Zn3AsP [P21/m]; DFT (r2SCAN); number of 3p electrons per phosphorus atom in filled states 4.6; centroid of the occupied P 3p PDOS (E_VBM = 0) -3.40 eV
cesium vanadium bromide (CsV₂Br₆) [C2/m]; r²SCAN+U+rVV10; number of 5p electrons per cesium atom in filled states 6.0; band center ε_5p − E_F of occupied Cs states -8.24 eV; number of 3d electrons per vanadium atom in filled states 3.5; band center ε_3d − E_F of occupied V states -1.76 eV; number of 4p electrons per bromine atom in filled states 5.5; band center ε_4p − E_F of occupied Br states -3.03 eV
magnesium protactinium neptunium oxide (Mg₂PaNpO₈) [Cmmm]; DFT (r2SCAN); number of 5f electrons per neptunium atom in filled states 3.5; centroid of the occupied Np 5f PDOS (E_VBM = 0) -2.69 eV; number of 2p electrons per oxygen atom in filled states 4.7; centroid of the occupied O 2p PDOS (E_VBM = 0) -2.69 eV
La4CuAu3 [Pmm2]; DFT (r2SCAN); number of 5d electrons per lanthanum atom in filled states 2.2; band center ε_5d − E_F of occupied La states -2.04 eV; number of 4f electrons per lanthanum atom in filled states 0.2; band center ε_4f − E_F of occupied La states -2.02 eV; number of 3d electrons per copper atom in filled states 9.7; band center ε_3d − E_F of occupied Cu states -3.05 eV
Y-Cu-Sn compound YCuSn [P6₃mc]; DFT (r2SCAN); number of 5p electrons per tin atom in filled states 3.3; band center ε_5p − E_F of occupied Sn states -2.72 eV
CeGdO2S [P3m1]; DFT (r2SCAN); number of 4f electrons per gadolinium atom in filled states 7.1; centroid of the occupied Gd 4f PDOS (E_VBM = 0) -5.56 eV; number of 2p electrons per oxygen atom in filled states 4.8; centroid of the occupied O 2p PDOS (E_VBM = 0) -4.86 eV; number of 3p electrons per sulfur atom in filled states 4.7; centroid of the occupied S 3p PDOS (E_VBM = 0) -3.80 eV
Ba-Ca-Au compound BaCa₅Au₆ [P2/m]; DFT (r2SCAN); number of 5p electrons per barium atom in filled states 6.0; band center ε_5p − E_F of occupied Ba states -13.95 eV; number of 5d electrons per gold atom in filled states 9.8; band center ε_5d − E_F of occupied Au states -4.71 eV
Ba-Au-In-Ga compound Ba₂AuIn₄Ga₃ [P4̄m2]; DFT (r2SCAN); number of 5p electrons per indium atom in filled states 2.2; band center ε_5p − E_F of occupied In states -3.04 eV; number of 4s electrons per gallium atom in filled states 1.2; band center ε_4s − E_F of occupied Ga states -6.27 eV; number of 4p electrons per gallium atom in filled states 2.4; band center ε_4p − E_F of occupied Ga states -2.80 eV
palladium platinum antimonide (Pd₄PtSb₂) [P4/mmm]; DFT (r2SCAN); number of 5p electrons per antimony atom in filled states 3.2; band center ε_5p − E_F of occupied Sb states -4.66 eV
Sr₃SiO₅ [I4/mcm]; DFT (r2SCAN); number of 3p electrons per silicon atom in filled states 0.9; centroid of the occupied Si 3p PDOS (E_VBM = 0) -4.60 eV; number of 2p electrons per oxygen atom in filled states 5.3; centroid of the occupied O 2p PDOS (E_VBM = 0) -2.56 eV
calcium silicide (CaSi) [Pnma]; DFT (r2SCAN); number of 3p electrons per silicon atom in filled states 3.6; band center ε_3p − E_F of occupied Si states -2.88 eV
mercury cadmium oxide (HgCd₅O₆) [C2/m]; DFT (r2SCAN); number of 5d electrons per mercury atom in filled states 9.9; band center ε_5d − E_F of occupied Hg states -5.38 eV; number of 4d electrons per cadmium atom in filled states 9.9; band center ε_4d − E_F of occupied Cd states -6.94 eV; number of 2p electrons per oxygen atom in filled states 5.3; band center ε_2p − E_F of occupied O states -2.33 eV
Y-Mg-Rh compound YMg₁₁Rh [C2/m]; DFT (r2SCAN); number of 4d electrons per yttrium atom in filled states 2.6; band center ε_4d − E_F of occupied Y states -1.20 eV; number of 4d electrons per rhodium atom in filled states 9.0; band center ε_4d − E_F of occupied Rh states -2.03 eV
lanthanum gadolinium zirconium oxide (La₃GdZr₄O₁₄) [R3̄m]; DFT (r2SCAN); number of 4f electrons per gadolinium atom in filled states 7.1; centroid of the occupied Gd 4f PDOS (E_VBM = 0) -2.69 eV; number of 4d electrons per zirconium atom in filled states 1.7; centroid of the occupied Zr 4d PDOS (E_VBM = 0) -2.76 eV; number of 2p electrons per oxygen atom in filled states 4.9; centroid of the occupied O 2p PDOS (E_VBM = 0) -1.73 eV
Ba-In-Ga-Sn compound Ba₂InGa₃Sn₄ [P4̄m2]; DFT (r2SCAN); number of 5p electrons per tin atom in filled states 2.8; band center ε_5p − E_F of occupied Sn states -3.01 eV
Mg-Cu-Au compound Mg₄CuAu₅ [P4/mmm]; DFT (r2SCAN); number of 3d electrons per copper atom in filled states 9.8; band center ε_3d − E_F of occupied Cu states -2.48 eV; number of 5d electrons per gold atom in filled states 9.8; band center ε_5d − E_F of occupied Au states -5.04 eV
FrK2I3 [P-3m1]; r²SCAN+rVV10; number of 3p electrons per potassium atom in filled states 6.0; centroid of the occupied K 3p PDOS (E_VBM = 0) -12.26 eV; number of 5p electrons per iodine atom in filled states 5.7; centroid of the occupied I 5p PDOS (E_VBM = 0) -0.52 eV
Tl4YNp3S8 [R-3m]; r²SCAN+rVV10; number of 6s electrons per thallium atom in filled states 1.9; centroid of the occupied Tl 6s PDOS (E_VBM = 0) -5.37 eV; number of 6p electrons per thallium atom in filled states 0.9; number of 4d electrons per yttrium atom in filled states 1.7; number of 6d electrons per neptunium atom in filled states 2.0; number of 5f electrons per neptunium atom in filled states 4.2
La-Ni-Ag compound La₅NiAg₄ [P4/mmm]; DFT (r2SCAN); number of 4d electrons per silver atom in filled states 9.7; band center ε_4d − E_F of occupied Ag states -5.09 eV
ScTiBe2Si2 [P-3m1]; DFT (r2SCAN); number of 3d electrons per scandium atom in filled states 1.9; band center ε_3d − E_F of occupied Sc states -1.83 eV; number of 3d electrons per titanium atom in filled states 2.9; band center ε_3d − E_F of occupied Ti states -1.95 eV; number of 3p electrons per silicon atom in filled states 2.9; band center ε_3p − E_F of occupied Si states -3.39 eV
La-Y-Sn compound LaY₂Sn₇ [Cmmm]; DFT (r2SCAN); number of 5s electrons per tin atom in filled states 1.5; band center ε_5s − E_F of occupied Sn states -7.12 eV; number of 5p electrons per tin atom in filled states 2.5; band center ε_5p − E_F of occupied Sn states -2.65 eV
Ti-Ir-Pd-Ga compound Ti₂IrPdGa₂ [P6̄m2]; DFT (r2SCAN); number of 4s electrons per gallium atom in filled states 1.2; band center ε_4s − E_F of occupied Ga states -7.42 eV; number of 4p electrons per gallium atom in filled states 2.5; band center ε_4p − E_F of occupied Ga states -3.48 eV
yttrium americium oxide (YAm₂O₆) [Immm]; DFT (r2SCAN); number of 2p electrons per oxygen atom in filled states 4.7; band center ε_2p − E_F of occupied O states -3.01 eV
CsKCu2I4 [I222]; r²SCAN+rVV10; number of 5p electrons per cesium atom in filled states 6.0; centroid of the occupied Cs 5p PDOS (E_VBM = 0) -7.89 eV; number of 3p electrons per potassium atom in filled states 6.0; centroid of the occupied K 3p PDOS (E_VBM = 0) -13.71 eV; number of 3d electrons per copper atom in filled states 9.8; centroid of the occupied Cu 3d PDOS (E_VBM = 0) -1.05 eV